Calculated properties

tetragonal SrCr2As2 (I4/mmm), neutral Sr vacancy (VSr), relative to the pure elements, supercell of 25 atoms
functional: vdW-DF-C09
remark: not the ground state; doubtful: it includes the strain energy of another functional's geometry
formation energy: 3.2 eV

trigonal Ge2As2Te5 (P-3m1), Pd at the Ge position (PdGe), substituted fraction x = 1/8
functional: DFT-HSE06
calculated widest gap near the Fermi level: 0.275 eV
calculated gap between filled and empty levels: 0.000 eV

orthorhombic Sr2Te5Se (Cmm2)
functional: mTASK
electron effective mass: 0.64 electron masses

LaYN2 (P4/mmm)
functional: DFT-r2SCAN
density: 6.333 g/cm³
mean distance to the nearest neighbour: 2.559 Å
mean distance from La to its 6 nearest neighbours: 2.560 Å
mean distance from Y to its 6 nearest neighbours: 2.560 Å

ZrNi2Sn (P63/mmc), (10-10) surface, 3.7 Å film
functional: HSEsol
remark: doubtful: it includes the strain energy of another functional's geometry
surface energy: 2.4 J/m²

tetragonal Co5Ga4Al (P4/mmm)
functional: PET-OMat-S (machine-learned potential)
elastic constant C44: 108.6 GPa
Poisson's ratio (Hill average): 0.329
longitudinal speed of sound in a polycrystal: 5.570 km/s
transverse speed of sound in a polycrystal: 2.810 km/s
elastic Debye temperature: 410.9 K

B2CV6 (R-3)
functional: RPA@r2SCAN
formation energy: -0.3 eV per atom

monoclinic FeNi3B2 (C2), neutral B vacancy (VB) (next to 2 B, 4 Fe and 4 Ni), cell size N_atoms = 36
functional: DFT-r2SCAN
density of states within about 0.4 eV of the Fermi level: 0.594 states/eV per atom
spin polarisation near the Fermi level: -33.25 %
net spin moment of the cell: 19 μB
largest spin moment on one atom: 2.771 μB

La3Ni2N3SbP (Cmcm)
functional: DFT-PBEsol
calculated band gap: 0.0 eV

marcasite-type OsTe2 (100) surface, film thickness 10.5 Å
functional: PET-MAD-S 1.6 (machine-learned potential)
surface energy: 1.6 J/m²

Y8Al (I4/mmm), (110) surface, 14.8 Å film
functional: SCAN+rVV10
calculated band gap: 0.0 eV

hexagonal SnZnSeTe (P63mc), free-standing 2D crystal, layer count 2
functional: sX-LDA
remark: doubtful
electron affinity: 5.7 eV